Computed values

At the r2SCAN meta-GGA level, (111) cleavage through a layer of substitutional In on Cu sites in Cu (space group #225) (indium sheet concentration 9.04/nm², equivalent to 1 in every 2 primitive planar cells, neutral supercell, to be split at an interlayer distance of 2.06 Å, In in the still intact crystal) shows a partial charge on indium from Bader analysis of 0.31 e, a shortest indium-copper distance of 2.527 Å and an elongation along the sheet normal of 0.52 Å.

At the r2SCAN meta-GGA level, an In_B center in NbB2 (space group #191) shows a partial charge on indium from Bader analysis of -0.31 e, an In site moment, m(In) of 0 μ_B, a defect relaxation volume of 19.1 Å^3, a shortest indium-boron distance of 2.09 Å and a shortest indium-niobium distance of 2.64 Å.